Simulation summary

According to HSE06, MoZr3Nb2N6 (space group P-6m2, no. 187) has a volume of 11.0 Å³ per atom.
According to PBEsol, Al2SSe2 (space group Cc, no. 9) (+2% biaxial strain parallel to (010)) has a volume of 24.3 Å³ per atom.
According to HSE06, Sr2PdSn3 (space group Cm, no. 8) has a volume of 27.6 Å³ per atom.
According to HSE06, ScZn2Ge (space group P4/mmm, no. 123) has a volume of 16.7 Å³ per atom.
According to PBEsol, ordered Ta0.5Nb0.5Ir2Al3 (space group I4/mmm, no. 139) has a volume of 14.4 Å³ per atom.
At the GAM level, Co4Pt (space group I4/m) shows a volume of 12.2 Å³ per atom.
According to PBEsol, Rh3Mg2In (space group P-3m1) has a volume of 15.2 Å³ per atom.
According to HSE06, Ta6RuCo (space group Pm-3, no. 200) has a volume of 16.5 Å³ per atom.
According to PBEsol, Mg4Cd2TeSe5 (space group P1) (-1% uniaxial strain along [001]) has a volume of 27.7 Å³ per atom.
According to PET-OMat-S (machine-learned potential), Ti3NbC2N2 (space group Pmm2, no. 25) has a volume of 10.6 Å³ per atom.
At the PET-OMat-S (machine-learned potential) level, Ag2InGaS4 (space group I-42m) shows a volume of 23.6 Å³ per atom.
According to HISS, GeSiCSn (space group P3m1, no. 156) has a volume of 18.0 Å³ per atom.